Simulation summary

crystal & symmetry & system & theory & remark & result \\
\hline
elementary step *Si₂H₆ → 2 *SiH₃ on Mo(321) in the presence of 3.0 preadsorbed (CH₃)₃CN species per nm² & - & 1.67 nm² surface supercell & harmonic transition-state theory on RPBE//rev-vdW-DF2 & the layer has a lower arrangement that the search missed; the layer rearranges into a higher form than its reference, and a lower one may exist; the search may have missed a lower arrangement of the layer; the path may rise further; only an estimate, as no saddle converged; may be too fast, as any rise to the separated fragments isn't counted; further bonds break past the saddle & lg(k_rev/s⁻¹) at 300 °C, site-normalised, unit coverages -20.0 \\
WC (tungsten carbide) & P6̄m2 & vacancy-mediated migration of Pt, substituting for C, as a complex with a vacant C site & PBEsol on r2SCAN geometries & not checked against measurements; an upper bound; activation energies built on it missed their lab check & migration energy in the (001) plane 3.95 eV; upper bound on the barrier to 3D long-range migration, Em 5.03 eV; energy of the highest solute–vacancy exchange transition state above the lowest-energy solute–vacancy pair 1.79 eV \\
reaction Al(iPr-amd)(CH3)2* → Al(iPr-amd)(CH3)* + CH3* on Co(0001) & - & iPr-amd: N,N'-diisopropylacetamidinate & harmonic transition-state theory on RPBE//rev-vdW-DF2 & no saddle, as the path falls straight to the products; the reactant is unbound in this method, so this means little & log₁₀ of the forward rate constant kf (s⁻¹) at 200 °C -8.9; log₁₀ of the forward rate constant kf (s⁻¹) at 300 °C -5.8; log₁₀ of the forward rate constant kf (s⁻¹) at 400 °C -3.6 \\
hexagonal lanthanum oxide & - & N_O-N_O associate, charge +1, spin 1/2, on the O site with 6 La at a mean 2.73 Å and the O site with 4 La at a mean 2.39 Å, about Cs symmetry, nucleus: La with 6 O at 2.35 to 2.78 Å and 1 N at 2.65 Å, 2.65 Å from the atom with the most spin & DD-PBE0 on HSE06 geometries & this charge is never the stable one; the isotropic part lacks core polarization & isotropic part of the ¹³⁹La hyperfine tensor 59.2 MHz; axial component T of the ¹³⁹La A-tensor (A∥ = a_iso + 2T) 13.5 MHz \\
zinc-blende gallium antimonide & - & Hᵢ-V_Ga associate, ground-state structure at each charge state q & r2SCAN & not checked against measurements & relaxation volume at charge -1, Fermi level at the top of the valence band -12.2 Å3; Ω_rel for q = -1 with EF at the conduction-band minimum -34.8 Å3; lowest (most negative or least positive) strain derivative of the formation energy among defect orientations, (001) biaxial tension, charge state -1, Fermi level at the valence band maximum 21 meV/%; upper bound over defect orientations of the formation energy change per unit tensile biaxial strain in the (001) plane, charge -1, Fermi level at VBM 59 meV/%; dE_f/dε for uniaxial stress ∥ [110] (ε > 0 in tension, q = -1, EF = E_VBM, min. over orientations) -5 meV/%; strain coefficient of the formation energy (tension positive) for uniaxial loading along [110] with free lateral relaxation, most positive over orientations, charge -1, Fermi level at EV 48 meV/% \\
an N dangling bond (backed by two Si) with Se in place of the N near the interface of Si3N4 on the polar faces of Al0.25Ga0.75N & - & 3.3 Å into the amorphous Si3N4 from interface 1, the metal face, (0001), of Al0.25Ga0.75N against Si3N4 & HISS & one site in one model; the defect moves or rebonds away from this site; not checked against measurements & passivation reaction energy (negative if exothermic) exchanging atoms with trigonal Se and N2 molecules (Fermi level at mid-gap of Al0.25Ga0.75N) 0.87 eV \\
cubic indium oxide & - & Ni diffusing interstitially, path: the lowest for long-range travel, charge +2 & r2SCAN & the supercell may bias an open shell's anisotropy; not checked against measurements & strain derivative of the migration barrier for biaxial strain in the (001) plane (tensile positive), minimum over orientations -116 meV/%; dE_m/dε for in-plane biaxial strain, (001) plane (ε > 0 in tension, max. over orientations) -27 meV/%; (∂Em/∂ε)_min over orientations, uniaxial stress along [110], tension positive -69 meV/%; maximum strain derivative of the migration barrier over orientations, uniaxial stress along [110] (tensile strain positive) 35 meV/% \\
amorphous indium gallium zinc oxide with an atomic ratio of In:Ga:Zn = 3:2:1 & - & O atom (bonded to 4 In; 3.55 Å from the defect) at an O vacancy holding two H (charge +2; as one H on metal and a hydroxyl; the missing O was bonded to 1 In, 1 Ga and 1 Zn; nearest metals Zn at 1.9 Å, Ga at 1.9 Å, In at 2.3 Å, Ga at 3.3 Å and In at 3.7 Å) & LAK on r2SCAN geometries & such values missed their lab check; a learned potential made the glass & ¹⁷O quadrupole coupling C_Q (eQV_zz/h) 3.74 MHz \\
Si (silicon) & Fd3̄m & Ir_Si at the 30° Shockley partial, Burgers vector 1/6⟨112⟩, line along ⟨110⟩, glide plane (111), core structure: glide set, with its core atoms paired along the line, one defect per 15.4 Å of line & r2SCAN & this method missed its lab check & binding energy to the dislocation (positive = attractive) at a Fermi level 0.14 eV above the VBM 0.09 eV; binding energy to the dislocation (positive = attractive) at a Fermi level 0.73 eV above the VBM 0.90 eV \\
amorphous indium gallium zinc oxide with an atomic ratio of In:Ga:Zn = 10:1:1 & - & In atom (bonded to 5 O; 3.58 Å from the defect) at an O vacancy holding one H (charge +1; as H on metal; the missing O was bonded to 2 Ga and 1 Zn; nearest metals Ga at 1.8 Å, Zn at 1.9 Å, Ga at 2.8 Å, Ga at 3.2 Å and In at 3.5 Å) & r2SCAN & such values missed their lab check, which had only other elements; a learned potential made the glass & ¹¹⁵In NMR quadrupolar coupling parameter C_Q -320 MHz; ηQ 0.15 \\
4H-SiC (P63mc) with a substitutional V concentration of 3.0×10²¹/cm³ (6.25% of Si lattice sites) & - & periodic array of neutral dopants, site beside 4 C (quasi-cubic), at the undoped r2SCAN lattice, no spin-orbit coupling & r2SCAN & not checked against measurements & calculated mean energy of the second-lowest majority-spin in-gap impurity band relative to the VBM 1.73 eV; calculated lowest energy of the second-lowest majority-spin impurity band in the forbidden gap, measured from the valence-band maximum 1.39 eV; calculated upper edge of the second-lowest majority-spin in-gap impurity band relative to the VBM 1.90 eV; filling fraction of the second-lowest in-gap impurity band in the majority-spin channel 11 %; fraction on the vanadium atom of the second-lowest majority-spin impurity band in the gap 82 %; proportion of the second-lowest in-gap impurity band localised on the neighbours of V (majority spin) 6 % \\
reaction Ni(CO)* → Ni* + CO* on Ni-terminated δ-Ni2Si(100) (axes b < a < c) precovered with 15.3 Si per nm² & - & 1.05 nm² surface supercell & optB88-vdW//rev-vdW-DF2 & this method puts whole depositions too far uphill; the surface itself rearranges & reaction energy at infinite separation of the adsorbed species 0.73 eV \\
aminated m-HfO₂(001) carrying 3.8 μ2-NH₂ and 3.8 μ2-OH per nm² & - & band of the scissor of NH2 bonded to two Hf (3 modes per cell) at the reacting site before the step N-H* + HfCl4 → N-HfCl3* + HCl, 1.1 nm² supercell & r2SCAN+rVV10 & such values missed their lab check in r2SCAN+rVV10 & harmonic freq. (intensity-weighted avg.) 1561 1/cm; harmonic frequency ω of the deuterated analog (D for H) 1149 1/cm \\
exchange reaction TaHI₄(g) + BH₃(g) → TaH₂I₃(g) + BH₂I(g) & - & - & ωB97X-D3(BJ) & - & r_Ta–H (new bond in product 1) 1.74 angstrom; Mayer bond order of the first product's new tantalum–hydrogen bond 0.97; first product's Hirshfeld charge on tantalum 0.38 e; distance between the newly bonded B and I atoms in the second product 2.10 angstrom; Mayer bond order of the second product's new boron–iodine bond 1.36; partial atomic charge of boron in the second product (Hirshfeld method) 0.12 e \\
wurtzite cadmium selenide & - & Au_Cd & r2SCAN+rVV10 with HSE06 band edges + a polaron self-interaction correction & spin-orbit coupling matters here, and is left out; less sure for a partly filled d or f shell; may be too deep; this method missed its lab check & (0/-1) defect level above the top of the valence band 0.93 eV; (0/-1) defect level below the bottom of the conduction band 0.65 eV \\
tetragonal (P42/nmc) phase of HfO₂ doped with Gd on 6.25% of cation sites, with 1.56% of the O sites vacant for charge compensation & - & -3% biaxial strain relative to the polar phase's (001) plane, lowest-energy orientation for this phase, one Hf₃₀Gd₂O₆₃ SQS cell & HSE06 on r2SCAN+rVV10 geometries & not checked against measurements; 4f levels left out & highest occupied state relative to that of the polar Pca2_1 film (anion alignment) -0.06 eV; conduction band minimum relative to that of the polar Pca21 film (aligned at the anions) 0.84 eV \\
water attack on the SiN_x model cluster SiF₃-NHSiH₃ in the aqueous phase with rupture of the Si–N bond & - & no added explicit water, 1 mol L⁻¹ etchant, associative reaction path & ωB97M-V/C-PCM//B3LYP-D4 & this method missed its lab check; the change with temperature is unreliable; ωB97M-V's Si-N barriers are far below those from measured etch rates & log10 of the reaction rate per bond in 1/s from the Eyring equation for pure water at 80 °C -3.3; log10 of the reaction rate per bond in 1/s from the Eyring equation for pure water at 160 °C -1.2 \\
vacuum-separated HfO₂ (001) slab containing 6 cation planes and constructed from the non-centrosymmetric orthorhombic structure (space group Pca2_1) & - & polar axis along c, 1×2 supercell (52 Å²) with 2 OH⁻ adsorbed on the positive surface and 2 H⁺ on the negative surface, 1 Ca substituting for Hf and 1 oxygen vacancy, dopants in the outermost cation layer of the negative polar surface & r2SCAN+rVV10 & not checked against measurements & d_min(Ca–V_O) 1.63 angstrom \\
post-reaction complex of the ligand exchange WOF₄ + Al(CH₃)₂Cl → WOClF₃ + Al(CH₃)₂F in the gas phase & - & multiplicity = 1 & ωB97X-D3(BJ) (ωB97X-V for some structures) & - & S − S(separated reactants) at 298 K and 1 bar -181.3 J/(mol K) \\
bare GaAs(110) surface & - & surface As atom (bonded to 2 Ga, and to O of the adsorbate; 1.2 Å above the adsorbate-free surface's top heavy atom) beside intact adsorbed O2, adsorbed at an areal density of 0.74/nm² & r2SCAN+rVV10 & a bond of the surface opens & shortest As–Ga bond length 2.50 angstrom; longest As–Ga bond length 2.52 angstrom; bond length between surface As and adsorbate O 1.87 angstrom \\
cubic Y2O3 & Ia-3 & F on O's site next to N on O's site, charge 0 & r2SCAN & such values missed their lab check & initial-state shift in O 1s core-electron binding energy (ΔCEBE) from its perfect-crystal value, for a single atom 4.2 Å from the defect center 0.14 eV; initial-state shift in O 1s core-electron binding energy (ΔCEBE) from its perfect-crystal value, for a single atom 4.4 Å from the defect center -0.13 eV; initial-state shift in O 1s core-electron binding energy (ΔCEBE) from its perfect-crystal value, for a single atom 5.3 Å from the defect center 0.21 eV; initial-state shift in O 1s core-electron binding energy (ΔCEBE) from its perfect-crystal value, for a single atom 5.5 Å from the defect center 0.18 eV \\
cubic ordered In0.75Al0.25As & No. 215 & substitutional Er on the In site, an ordered alloy, with the pure elements as reservoirs & r2SCAN+rVV10 with HSE06 band edges & the guest's 4f shell is frozen; not checked against measurements & ΔHf (EF = E_VBM + Eg/2) -1.16 eV; favoured charge state with the Fermi energy at the middle of the band gap 0.00 e \\
SnSSe/ZrS₂ van der Waals bilayer in AbC AbC stacking, upper SnSSe layer with S facing ZrS₂, Se facing vacuum and Sn in between & - & anion positions in capital letters, lowest plane first, strained to remove the lattice mismatch & optB86b-vdW & not checked against measurements & valence band maximum with respect to the top-surface vacuum level -5.966 eV; conduction band edge with respect to the vacuum level above the slab -5.273 eV \\
surface reaction SiH₂N(CH₃)₂_ads → N(CH₃)₂_ads + SiH₂_ads at the Co/Si-terminated (110) surface of CoSi₂ & - & - & RPBE//rev-vdW-DF2 & the saddle has no imaginary mode on a rigid slab; the barrier may be too low, as DFT didn't follow the whole path & reaction barrier measured from the adsorbed reactant 0.72 eV \\
ordered In₀.₂₅Al₀.₇₅As & P4̄3m & Pd_In, ordered alloy & HSE06 & - & shortest Pd–As bond length, q = +1 2.44 angstrom; off-center displacement of Pd (charge state +1) 0.14 angstrom; shortest Pd–As bond length, q = 0 2.48 angstrom; off-center displacement of Pd (charge state 0) 0.01 angstrom; shortest Pd–As bond length, q = -1 2.46 angstrom; off-center displacement of Pd (charge state -1) 0.15 angstrom \\
amorphous indium gallium zinc oxide with an atomic ratio of In:Ga:Zn = 1:2:1 & - & Zn atom (bonded to 5 O; to 6 O without the defect; 2.64 Å from the defect) at an O vacancy holding one H (charge +1; as H on metal; the missing O was bonded to 2 Ga and 1 Zn; nearest metals Ga at 1.6 Å, Zn at 2.6 Å, Ga at 2.7 Å, Ga at 2.9 Å and Ga at 3.1 Å) & r2SCAN & not checked against measurements; a learned potential made the glass; without the cell's charged background, about 0.2 eV higher per unit of positive charge; with the core hole its sign may differ & initial-state Zn 1s binding energy relative to the average for zinc in the defect-free film 0.10 eV; initial-state chemical shift of the Zn 1s XPS binding energy from the same atom's defect-free value 0.09 eV \\
C on O's site near the interface of amorphous HfO2 on amorphous InGa3Zn2O8 & - & 6.8 Å into the amorphous InGa3Zn2O8 from interface 2 & HSE06 & one site in one model; one charge is only metastable; the glass itself may hold the carrier; the defect moves or rebonds away from this site; includes a wider rearrangement of the stack; an unsure charge correction; its depth differs with its charge; this method missed its lab check & (+6/+4) charge transition level above the VBM of amorphous InGa₃Zn₂O₈ 3.42 eV \\
layered hexagonal phase of GaN containing zinc at 12.5% and tin at 12.5% of the cation sites, constrained to stay flat & - & stress-free, Ga₃₆Zn₆Sn₆N₄₈ SQS supercell, one configuration & PBEsol & the same calculation in HSE06 missed its lab check & calculated band gap (counting any defect levels) 0.4 eV \\
perovskite SrTiO3 with 2 Na for Sr and 1 O vacancy in 8 formula units & - & lowest arrangement found, stress-free, space group Pm, pseudocubic axes a ≤ b ≤ c & LDA & the same calculation in r2SCAN+rVV10 missed its lab check; the cell is polar, so this may be a frozen ferroelectric's response; its symmetry isn't settled; omits the quantum motion that keeps real SrTiO3 non-polar & soft-mode frequency along the a axis 55 1/cm; frequency of the soft mode polarized along b 65 1/cm; c-axis soft-mode frequency -5 1/cm; relative weight of the soft mode in the phonon part of the permittivity (E ∥ a) 0.12; soft-mode share of the b-axis lattice permittivity 0.11; relative contribution of the soft mode to the lattice dielectric constant along c 1 \\
β-Si₃N₄(0001) with 6.0 OH/nm² and 6.0 NH/nm² & - & band of the N-H stretch of weakly hydrogen-bonded NH bonded to two Si (one mode per cell) at the reacting site after the step O-H* + HfCl4 → O-HfCl3* + HCl, 1.5 nm² supercell & rev-vdW-DF2 & the product may have lower forms & avg. bond length (stretching bonds) 1.026 angstrom \\
O vacancy near the interface of Hf₀.₅Zr₀.₅O₂/SiO₂ on the Si(001) substrate & - & interface 4 between the lower (001) face of Si and amorphous SiO₂, 1.3 Å into the SiO₂, 2 Si nearest neighbours & HSE06 & one site in one model & spin-only total magnetic moment of the supercell, charge state 0 0.00 μ_B; shortest distance between Si atoms on opposite sides of the vacancy, charge state 0 2.56 angstrom \\
TiSi₂ (titanium disilicide) & Cmcm & helium trapped by the silicon vacancy, vacancy-trapped He, energetically preferred among inequivalent Si sites, 6 Ti and 6 Si nearest neighbours, vacancy creation counted, relative to He gas, extracted Si to the pure element & RPBE on rescaled r2SCAN geometries & not checked against measurements & solution energy without ZPE correction 2.47 eV; solution energy including r2SCAN zero-point energy 2.55 eV \\